Q: What does SG4 give for CuLiTe in F-43m (remark: doubtful)?
A: The static dielectric constant is 12.7.

Q: What does r²SCAN+D3(BJ) give for K3H2F in Immm?
A: The static dielectric constant is 6.3.

Q: What does r2SCAN give for PbMg6O8 in Fm-3m?
A: The static dielectric constant is 11.1.

Task: estimate the PBEsol result for SnTiGe2O8 in Imm2.
Answer: static dielectric constant 37.3